* LaPtZn₂Ge in Imm2: r2SCAN 450 nm reflectance 45 %, 550 nm reflectance 47 %, 633 nm reflectance 52 %, 650 nm reflectance 54 %
* Y6PdSi2 in P-62m: r2SCAN 450 nm reflectance 44 %, 550 nm reflectance 40 %, 633 nm reflectance 42 %, 650 nm reflectance 43 %
* La₂LuS₃ in P-3m1: r2SCAN 450 nm reflectance 25 %, 550 nm reflectance 41 %, 633 nm reflectance 65 %, 650 nm reflectance 68 %
* LaCu₂Zn₅ in Immm: r2SCAN 450 nm reflectance 66 %, 550 nm reflectance 68 %, 633 nm reflectance 71 %, 650 nm reflectance 72 %
* YMg₂Ir in Cmcm: r2SCAN 450 nm reflectance 49 %, 550 nm reflectance 49 %, 633 nm reflectance 49 %, 650 nm reflectance 50 %
* C15 ZrCo₂ in Fd-3m: r2SCAN 450 nm reflectance 60 %, 550 nm reflectance 59 %, 633 nm reflectance 62 %, 650 nm reflectance 62 %
* VFeNiGa in I-4m2: r2SCAN 450 nm reflectance 59 %, 550 nm reflectance 56 %, 633 nm reflectance 56 %, 650 nm reflectance 56 %
* LaAg₇Ga₅ in Imm2: r2SCAN 450 nm reflectance 66 %, 550 nm reflectance 69 %, 633 nm reflectance 73 %, 650 nm reflectance 73 %
* Y₂Cu₄Ga₃Si in P-4m2: r2SCAN 450 nm reflectance 49 %, 550 nm reflectance 49 %, 633 nm reflectance 60 %, 650 nm reflectance 61 %
* Sr2Ni3CuGe2 in P3m1: r2SCAN 450 nm reflectance 42 %, 550 nm reflectance 43 %, 633 nm reflectance 52 %, 650 nm reflectance 53 %
* La3Ru2Ag in P4/mmm: r2SCAN 450 nm reflectance 56 %, 550 nm reflectance 55 %, 633 nm reflectance 54 %, 650 nm reflectance 54 %
* Ca2Ag2In3 in C2/m: r2SCAN 450 nm reflectance 60 %, 550 nm reflectance 65 %, 633 nm reflectance 66 %, 650 nm reflectance 66 %
* Ca₇As₃N₂ in Cmmm: r2SCAN+rVV10 450 nm reflectance 29 %, 550 nm reflectance 22 %, 633 nm reflectance 18 %, 650 nm reflectance 17 %
* Nb₃W₂B₆ in Cmmm: r2SCAN 450 nm reflectance 46 %, 550 nm reflectance 52 %, 633 nm reflectance 56 %, 650 nm reflectance 58 %
* Ca4Rh2CuZn in P-6m2: r2SCAN+rVV10 450 nm reflectance 51 %, 550 nm reflectance 51 %, 633 nm reflectance 50 %, 650 nm reflectance 50 %
* YTiAsO in P4/nmm: r2SCAN 450 nm reflectance 33 %, 550 nm reflectance 27 %, 633 nm reflectance 25 %, 650 nm reflectance 25 %
* Mn₃Co₄Sb in I4/mmm: r2SCAN 450 nm reflectance 55 %, 550 nm reflectance 51 %, 633 nm reflectance 41 %, 650 nm reflectance 40 %
* Mg₂Pd₂Si in C2/c: r2SCAN 450 nm reflectance 54 %, 550 nm reflectance 60 %, 633 nm reflectance 61 %, 650 nm reflectance 61 %
* Pd₄AlSi in Pnma: r2SCAN 450 nm reflectance 49 %, 550 nm reflectance 54 %, 633 nm reflectance 53 %, 650 nm reflectance 53 %
* Ca₂CuZn₃Al₄ in P-4m2: r2SCAN 450 nm reflectance 55 %, 550 nm reflectance 54 %, 633 nm reflectance 51 %, 650 nm reflectance 53 %
* MoNi₃Pt₃ in P6₃/m: r2SCAN 450 nm reflectance 64 %, 550 nm reflectance 66 %, 633 nm reflectance 68 %, 650 nm reflectance 68 %
* FeRhIr₄ in Pmmm: r2SCAN 450 nm reflectance 72 %, 550 nm reflectance 75 %, 633 nm reflectance 75 %, 650 nm reflectance 75 %
* BaCaPd₂As₂ in P-3m1: r2SCAN 450 nm reflectance 42 %, 550 nm reflectance 37 %, 633 nm reflectance 41 %, 650 nm reflectance 42 %
* Hf₂ZnC in R3m: r2SCAN 450 nm reflectance 34 %, 550 nm reflectance 40 %, 633 nm reflectance 54 %, 650 nm reflectance 53 %
* La4SnPTe2 in P2/m: r2SCAN+rVV10 450 nm reflectance 34 %, 550 nm reflectance 32 %, 633 nm reflectance 29 %, 650 nm reflectance 30 %
* Mg₃In₄Bi₅ in C2/m: r2SCAN+rVV10 450 nm reflectance 66 %, 550 nm reflectance 66 %, 633 nm reflectance 65 %, 650 nm reflectance 65 %
* Ba₂PtAs₂ in C2/m: r2SCAN+rVV10 450 nm reflectance 37 %, 550 nm reflectance 37 %, 633 nm reflectance 37 %, 650 nm reflectance 38 %
* Ba₂AgAu in Amm2: r2SCAN 450 nm reflectance 47 %, 550 nm reflectance 42 %, 633 nm reflectance 50 %, 650 nm reflectance 52 %
* Pd2Pt5Cu in I4/mmm: r2SCAN 450 nm reflectance 69 %, 550 nm reflectance 74 %, 633 nm reflectance 76 %, 650 nm reflectance 76 %
* V5S4 in I4/m: r2SCAN 450 nm reflectance 46 %, 550 nm reflectance 47 %, 633 nm reflectance 50 %, 650 nm reflectance 51 %
* IrPtGe4 in I41/amd: r2SCAN 450 nm reflectance 49 %, 550 nm reflectance 52 %, 633 nm reflectance 59 %, 650 nm reflectance 61 %
* La4PdPt2 in C2/m: r2SCAN 450 nm reflectance 40 %, 550 nm reflectance 50 %, 633 nm reflectance 52 %, 650 nm reflectance 53 %